Calculated properties

Formula & Space group & System & Method & Result \\
\hline
K2HfMo3Se6S2 & P-6m2 & - & r²SCAN+rVV10 & volume per atom 24.2 A^3/atom \\
La₂SiO & R3̄m, #166 & (011̄5) facet & DFT (r2SCAN) & surface formation energy 0.52 J m⁻² \\
La₂BeGeO₆ & Fm3̄m, #225 & - & DFT (r2SCAN) & crystal density 7.09 g/cm^3; energy relative to competing phases 153 meV per atom; cohesive energy 6.21 eV per atom \\
Ni4Mn3ScTi8O24 & R3 & neutral O vacancy & DFT (r2SCAN) & net magnetic moment of the vacancy supercell relative to the pristine supercell 0.00 μ_B \\
CrMn₄Si₂ & Ibam, #72 & - & DFT (r2SCAN) & largest atom-resolved magnetic moment 3.44 μ_B; net magnetization 0.23 T; spin polarization ratio at the Fermi energy (absolute value) 31 % \\
MgZn₂In₄Al₃SnSbN₁₂ & P1, #1 & - & DFT (r2SCAN) & compression modulus 157 GPa \\
KNbW₆S₁₄ & P6̄, #174 & - & r²SCAN+rVV10 & formation enthalpy -1.02 eV per atom \\
Nb₂NSe₂ & R3̄m, #166 & - & a learned potential, on a structure that the potential relaxed and DFT didn't & equilibrium volume V0 from ML force field relaxation only (no DFT relaxation) 16.45 A^3/atom; energy of formation ΔEf from a machine-learned interatomic potential at the geometry optimized with that potential rather than DFT -1.046 eV per atom; ΔE_MLIP vs. competing phases (MLIP-relaxed, not DFT-relaxed) 50 meV per atom \\
AuScO₂ & R3̄m, #166 & - & hybrid DFT (HSE06) & volume per atom 13.8 A^3/atom \\
CaNi₄B & P6/mmm, #191 & (213̄0) facet, without spin polarization & DFT-PBEsol & surface formation energy 2.10 J m⁻² \\
(CH4)3(S6) & R3 & - & r²SCAN+rVV10 & formation enthalpy -0.16 eV per atom \\
Co2AlGe & Pmma & - & DFT (r2SCAN) & largest atom-resolved magnetic moment 0.82 μ_B; net magnetization 0.34 T; spin polarization ratio at the Fermi energy (absolute value) 39 %; energy of the lowest non-ferromagnetic order relative to the ferromagnetic state 49 meV per magnetic atom \\